At the PET-MAD-S 1.6 (machine-learned potential) level, TiIrRhIn [I-4m2] shows a volume of 15.6 Å³ per atom.
At the HSE06 hybrid DFT level, RbNaZnTe2 [C2/c] shows a theoretical band gap of 2.60 eV.
At the r²SCAN+D4 level, C4H8N2O2S [P-1] (remark: doubtful) shows a mean electron mass of 3.73 electron masses.
According to HSE12s, LiVPtZn [F-43m] (on the lattice of LiNbPtZn) has a theoretical band gap of 0.62 eV.